monoclinic ZrPtNi2Si4 in Pm (8 GPa) was studied in GGA-PBEsol, where its DOS within ~0.2 eV of EF equals 0.365 states/eV per atom.